DFT results

monoclinic ZnGaInO4 (P2/m, #10), H–O defect pair (H_{i}–O_{i}), row-ordered Ga/Zn, q = 0, S = 1/2, approximately C1 symmetry by r2SCAN on HSE06 geometries (remark: this charge is never the stable one) => net spin on all the Ga atoms -0.01 electrons, net spin on all the H atoms 0.00 electrons, net spin on all the In atoms 0.00 electrons, net spin on all the O atoms 0.98 electrons, net spin on all the Zn atoms 0.02 electrons
α-quartz SiO2, Ga on the Si site (GaSi), 0 charge state, S = 1/2, symmetry close to C1 by r2SCAN on HSE06 geometries (remark: HSE06, which gave the structure, may spread the hole too far) => net spin on all the Ga atoms -0.01 electrons, net spin on all the O atoms 1.02 electrons, net spin on all the Si atoms -0.01 electrons
β-Ga2O3 (C2/m), interstitial N, charge +2, spin 1/2, about C1 symmetry by HSE06 => net spin on all the Ga atoms 0.03 electrons, net spin on all the N atoms 0.63 electrons, net spin on all the O atoms 0.34 electrons
GaN, vacancy–H defect pair (Vac_{Ga}–H_{i}), -1 charge state, S = 1/2, symmetry close to C1 by PBEsol on HSE06 geometries => net spin on all the Ga atoms 0.01 electrons, net spin on all the H atoms 0.00 electrons, net spin on all the N atoms 0.99 electrons
GaP, gallium–phosphorus divacancy (VGa–VP), charge state +2, S = 1, approximately Cs symmetry by r2SCAN on HSE06 geometries => net spin on all the Ga atoms 0.18 electrons, net spin on all the P atoms 1.82 electrons
Si, Ga–Sn defect pair (GaSi–SnSi), q = 0, S = 1/2, approximately C_3v symmetry by PBEsol on HSE06 geometries (remark: probably depends on the cell's size) => net spin on all the Ga atoms 0.08 electrons, net spin on all the Si atoms 0.81 electrons, net spin on all the Sn atoms 0.11 electrons
rutile SnO2 (P42/mnm), Ga on Sn's site, charge +1, spin 1, about C2v symmetry by PBEsol on HSE06 geometries (remark: not a gapped ground state in this method) => net spin on all the Ga atoms -0.01 electrons, net spin on all the O atoms 2.06 electrons, net spin on all the Sn atoms -0.05 electrons
ZnO, Ga–vacancy defect pair (GaZn–VZn), 0 charge state, S = 1/2, symmetry close to C1 by DD-PBE0 on HSE06 geometries => net spin on all the Ga atoms 0.00 electrons, net spin on all the O atoms 0.98 electrons, net spin on all the Zn atoms 0.02 electrons